First-principles data

CH3CH2CH2CH adsorbed on Rh(211)
functional: rev-vdW-DF2
remark: this method missed its lab check
ΔE_form (ref. CH4(g) and H2(g)): 2.00 eV

F_O in a-InGaZnO4, at an O site originally bonded to Ga at 1.81 Å, Zn at 2.00 Å, In at 2.10 Å, Fermi level at the conduction band minimum, against ½F2 and ½O2
functional: DD-PBE0
remark: a learned potential made the glass; not checked against measurements; one site in one model
formation energy in charge state +1: -0.45 eV

adsorbed CHCHCHCO on Ru(0001)
functional: rev-vdW-DF2
remark: this method missed its lab check
E_f [CH4(g)/H2O(g)/H2(g) reference]: 3.33 eV

Mo(CO)(NO) adsorbed on Mo(111)
functional: optB88-vdW//rev-vdW-DF2
remark: the same calculation in rev-vdW-DF2 missed its lab check; some starts fell apart, so it may be short-lived
formation energy relative to Mo(s), CH4(g), H2O(g), NH3(g) and H2(g): 1.48 eV